Calculated properties

According to HSE06 on r2SCAN+rVV10 geometries, a B1-MgO/B1-BeO (001) superlattice (alternating 5 and 1 cation planes, zero stress) (remark: not checked against measurements) has an energy relative to 0.833 rock-salt MgO + 0.167 wurtzite BeO of 197.7 meV per formula unit.